1. bare Ta(110) surface, Cl atom (bonded to Hf, and to Ta of the surface; one of 2 alike) of intact adsorbed HfCl4, surface coverage 0.81 nm⁻²: r²SCAN ΔSCF on r²SCAN+rVV10 geometries (remark: its lab check passed, but had no case like this; partly dissociated, with a bond stretched by over 18%) core-level Cl 2p3/2 binding energy (from the Fermi level, calibrated to one measured line) 199.34 eV
2. initial complex of CuI with SiH2Cl2 on the gas-phase ligand-exchange pathway to CuH + SiHCl2I, spin singlet: ωB97X-D3(BJ) Si-I distance (bond that the reaction forms) 4.47 Å, Si-I Mayer bond order (bond that the reaction forms) 0.02
3. oxygen-deficient antipolar Pbca ZrO2 with cation fractions of 6.25% La and 6.25% Sc compensated by vacancies at 3.12% of the oxygen positions, fully relaxed, single Zr28La2Sc2O62 SQS: r2SCAN (remark: not checked against measurements; a more distorted form of the stress-free polar phase is lower) energy relative to the polar Pca21 phase -3.2 meV per formula unit
4. amorphous In-Zn oxide (In:Zn = 1:1), O atom (bonded to 2 In and 2 Zn; 3.62 Å from the defect) at an O vacancy with one H 4.1 Å away (charge -1; as H on metal; the missing O was bonded to 2 In and 2 Zn; the metals nearest to the vacant site are Zn at 1.6 Å, In at 1.8 Å, In at 2.5 Å, In at 3.1 Å and Zn at 3.3 Å): HSE06 on r²SCAN geometries (remark: such values missed their lab check; a learned potential made the glass; metals trap two of the electrons, and in HSE06 such forms are almost never as stable as charge +1) quadrupole coupling C_Q of ¹⁷O 1.98 MHz
5. fcc Cu with Ti at its Σ27 (115)[1-10] symmetric tilt grain boundary, with 1.0 solute atoms per square nanometre: PBEsol (remark: the same calculation in r2SCAN missed its lab check; may depend on the cell's size) segregation energy from its most stable site in bulk Cu (negative if bound) (most stable site) -0.40 eV
6. Cd-doped AlP (F-43m, 6.25% of Al sites substituted, 1.5×10²¹ cm⁻³), non-SOC calculation, ordered array of neutral impurities, host at its undoped r2SCAN lattice constants: TASK on r²SCAN geometries (remark: the same calculation in HSE06 missed its lab check) calculated change in the band gap (undoped host with as many holes in jellium) 0.060 eV, optical effective mass (undoped host with as many holes in jellium) 0.658 m_e, unscreened plasma energy (undoped host with as many holes in jellium) 1.78 eV
7. diamond cubic Si in Fd-3m, No. 227, N interstitial defect neighboring a substitutional C atom, spin state with total moment 1 μB for defect charge 0 and 0 μB for defect charge -1: r2SCAN (remark: such barriers missed their lab check, and real ones can be far lower) classical capture barrier from the configuration-coordinate curves (electron capture at charge 0) 0.01 eV, Marcus capture barrier (electron capture at charge 0) 0.01 eV, Marcus capture barrier (hole capture at charge -1) 0.62 eV
8. Al2Cu in I4/mcm, No. 140, free-standing (100) nanofilm (thickness 1.1 nm), 11-layer slab, Al-terminated on both sides, outermost Al–Al interlayer spacing 1.09 Å before relaxation, ordered O adlayer on the top surface at 3.5 atoms/nm²: r2SCAN (remark: not checked against measurements; partly reconstructed from the ideal cut) adsorption energy per O atom (against ½ O2, negative if bound, without zero-point energy) -4.38 eV
9. amorphous oxide with a metal composition of In:Ga:Zn = 1:4:1, O atom (bonded to 3 Ga; 3.06 Å from the defect) at an O vacancy (charge 0; the missing O was bonded to 1 In and 3 Ga; nearest metals Ga at 1.5 Å, Ga at 2.0 Å, Ga at 2.4 Å, In at 2.5 Å and Ga at 3.2 Å): r2SCAN (remark: not checked against measurements; a learned potential made the glass; with the core hole its sign may differ) initial-state O 1s binding-energy shift (relative to its element's mean in the defect-free film) 0.64 eV, initial-state O 1s binding-energy shift (relative to the same atom without the defect) 0.14 eV
10. Al2MgO4 spinel in Fd-3m, No. 227, Si interstitial defect: r²SCAN with HSE06 band edges (remark: a lower state may be missing; an unsure finite-size correction) zero phonon line (hole capture at charge +2) 4.04 eV, relaxation energy (hole capture at charge +2) 2.80 eV, emission width at 300 K (hole capture at charge +2) 1.08 eV
11. AlH3Br adsorbed on the ZrAl3(110) surface, D0₂₃ structure, Al-terminated: r²SCAN+rVV10//rev-vdW-DF2 (remark: the same calculation in rev-vdW-DF2 missed its lab check; some starts fell apart, so it may be short-lived) formation energy (against Al(s), HBr(g) and H2(g)) -2.57 eV
12. reaction Si2Cl6* → 2 SiCl3* on Si-terminated C54-TiSi2(111) precovered with 5.1 I per nm², in-plane cell area 1.36 nm²: harmonic transition-state theory on optB88-vdW//rev-vdW-DF2 (remark: the same calculation in rev-vdW-DF2 missed its lab check on clean surfaces' barriers; the surface itself rearranges; the barrier may be too low, as DFT didn't follow the whole path; may be too fast, as any rise to the separated fragments isn't counted) log10 of the forward rate constant in s⁻¹ (200 °C) -9.7, log10 of the forward rate constant in s⁻¹ (300 °C) -5.8, log10 of the forward rate constant in s⁻¹ (400 °C) -3.0, log10 of the reaction probability per collision from the gas (300 °C, if the layer doesn't block it) -17.1
13. thermal ALD of ZrSi2 on Si-terminated ZrSi2(021) (axes c < a < b) from ZrCp2Cl2, then SiH3Cl, doses: 10 Pa for 2 s then 100 Pa for 10 s, with 5 s purges: a mean-field microkinetic model on r²SCAN+rVV10//rev-vdW-DF2 (worse than guessing on published processes) (remark: this model missed its lab check; the model has no sink for the precursor's carbon, so any that stays limits growth; no growth of ZrSi2, with solid SiC favoured; that may be false, as this functional puts deposition too far uphill) net Si growth per cycle (100 °C) 0.016 atoms/nm², net Zr growth per cycle (100 °C) 0.00 atoms/nm², net Si growth per cycle (200 °C) 0.00 atoms/nm², net Zr growth per cycle (200 °C) 0.00 atoms/nm², net Si growth per cycle (300 °C) 0.00 atoms/nm², net Zr growth per cycle (300 °C) 0.00 atoms/nm²
14. gallium zinc oxide (amorphous, 1 Ga per 1 Zn), Zn atom (bonded to 4 O; 3.12 Å from the defect) at interstitial H (charge -1; as a hydroxyl; nearest metals Ga at 2.4 Å, Zn at 2.5 Å, Zn at 2.5 Å, Ga at 2.8 Å and Ga at 3.0 Å): LAK on r²SCAN geometries (remark: such values missed their lab check; a learned potential made the glass; metals trap two of the electrons) quadrupole coupling C_Q of ⁶⁷Zn 26.7 MHz
15. amorphous oxide with a metal composition of In:Ga:Zn = 3:2:1, O atom (neighbours In at 2.10 Å (which has 6 O), Ga at 2.13 Å (5 O), In at 2.17 Å (6 O), In at 2.18 Å (5 O)), pristine, quenched model 3, 1 eV broadening, energies calibrated against the measured ZnO peak: r²SCAN with half a core hole (remark: such values missed their lab check; a learned potential made the glass) onset of the O K-edge absorption (where the cross-section reaches 0.25 Mb) 531.64 eV, centroid of the O K-edge absorption (over 528 to 548 eV) 538.42 eV, peak energy of the O K-edge absorption (1st of 2 peaks) 533.6 eV, peak energy of the O K-edge absorption (2nd of 2 peaks) 540.1 eV
16. InAl3As4 in P-43m, Au on In's site, an ordered alloy, with the pure elements as reservoirs: HSE06 (remark: not checked against measurements) formation energy with Fermi level in mid gap 2.06 eV, most stable charge with Fermi level in mid gap -1 e, formation energy with Fermi level at valence band top (charge -1) 3.14 eV, formation energy with Fermi level at valence band top (charge -2) 4.24 eV
17. gallium zinc oxide (amorphous, 1 Ga per 2 Zn), Zn atom (bonded to 5 O; 3.58 Å from the defect) at interstitial H (charge -1; as H on metal; nearest metals Zn at 1.6 Å, Zn at 1.6 Å, Ga at 3.0 Å, Zn at 3.5 Å and Zn at 3.6 Å): LAK on r²SCAN geometries (remark: such values missed their lab check; a learned potential made the glass; usually not the lowest form at this charge; includes a lasting rearrangement of the glass) quadrupole coupling C_Q of ⁶⁷Zn -14.6 MHz
18. freestanding (010)-oriented film of θ-phase Al2O3 (C2/m, 10 cation layers thick), 3 adsorbed H2O per face per 64 Å² surface unit cell, indices based on a 11.8 × 2.9 × 5.6 Å unit cell: one-shot HSE06 on r²SCAN+rVV10 orbitals and geometries (remark: not checked against measurements; sensitive to the arrangement of H) change in ionisation energy from the bare film (from the bulk band edge, mean of both faces) -1.10 eV
19. Co in P63/mmc, No. 194, decohesion between adjacent (10-11) planes, interlayer spacing 1.56 Å at the cleavage plane: PBEsol traction (at a rigid opening of 0.15 Å) 21.5 GPa, traction (at a rigid opening of 0.3 Å) 33.0 GPa, traction (at a rigid opening of 0.45 Å) 37.9 GPa, traction (at a rigid opening of 0.56 Å) 38.9 GPa, traction (at a rigid opening of 0.6 Å) 38.7 GPa, traction (at a rigid opening of 0.8 Å) 36.1 GPa
20. AlMe2(OiPr) adsorbed on hydroxylated bixbyite In2O3(111), with 3.4 bridging OH per nm², adsorbed without dissociation, 0.56/nm²: rev-vdW-DF2//r²SCAN+rVV10 (remark: not checked against measurements; counts from the monomer, though the vapour can be largely dimers) adsorption energy (negative if bound) -2.52 eV
21. gallium zinc oxide (amorphous, 2 Ga per 1 Zn), Ga atom (neighbours O at 1.93, 1.97, 1.98, 2.02 and 2.19 Å; H at 1.67 Å; nearest metal Ga at 2.81 Å; 1.67 Å from the defect) at interstitial H (charge -1; as H on metal; nearest metals Ga at 1.7 Å, Zn at 1.8 Å, Ga at 2.2 Å, Zn at 3.0 Å and Ga at 3.1 Å): HSE06 on r²SCAN geometries (remark: such values missed their lab check; a learned potential made the glass; usually not the lowest form at this charge) quadrupole coupling C_Q of ⁷¹Ga 14.3 MHz, field-gradient asymmetry η 0.41
22. KTaO3 in its perovskite form, (110) film at +2% biaxial strain, space group Cmm2, pseudocubic axes a ≤ b: r²SCAN+rVV10 (remark: not checked against measurements; the cell is polar, so this may be a frozen ferroelectric's response; the soft mode is very sensitive to the pseudopotentials) ionic polarization from formal charges 14.6 μC/cm²
23. α-cristobalite SiO2(101) surface with 4.9 single silanol groups per nm², gain peak (mostly the O-H stretch of weakly hydrogen-bonded OH bonded to Si; the 3rd highest in wavenumber of 3 such) in the infrared difference spectrum (after less before, reacting groups only, field normal to the surface, 20 cm-1 line width) of the step Zr-O-H* + HfCl4 → Zr-O-HfCl3* + HCl (earlier: ZrCl4 binds at O-H and loses Cl as HCl, then H2O replaces the grafted group's Cl with OH, releasing HCl (three times)), in-plane cell area of 1.6 nm²: r²SCAN+rVV10 (remark: such values missed their lab check in r2SCAN+rVV10; the product may have lower forms) harmonic wavenumber 3636 cm-1
24. SiH3CH3* dissociation to CH3* and SiH3* on the Si-terminated TaSi2(10-12) surface at a precoverage of 15.7 F nm⁻², in-plane cell area 1.53 nm²: harmonic transition-state theory on rev-vdW-DF2 (remark: this method missed its lab check on clean surfaces' barriers; the layer has a lower arrangement that the search missed; the barrier may be too high, as the path starts above the reactants' lowest state; the surface itself rearranges; counts from the reactant's rearranged layer; the top may be too high, as its layer is in a higher form than the reactant's; the search may have missed a lower arrangement of the layer; may include a further rebuilding of the surface) log10 of the reaction probability per collision from the gas (300 °C, if the layer doesn't block it) -16.7